Simulation summary

* TiN(100)-supported Zn_4 cluster (bare support), prior to any reaction with the substrate: DFT (PBEsol) (remark: the same calculation in r2SCAN+rVV10 missed its lab check) heaped or upright minus flat-lying energy difference 0.35 eV
* a 4-atom Zn cluster on bare TaC(100), unreacted with the surface: r2SCAN+rVV10 (remark: this method missed its lab check) heaped or upright minus flat-lying energy difference 0.96 eV
* a 5-atom Ru cluster on hydroxylated monoclinic HfO2(-111), with 2.3 terminal OH and 2.3 bridging OH per nm², unreacted with the surface: r2SCAN+rVV10 (remark: this method missed its lab check; rests on an intact structure that is metastable against reacting with the surface; the flat form isn't level) heaped or upright minus flat-lying energy difference -0.89 eV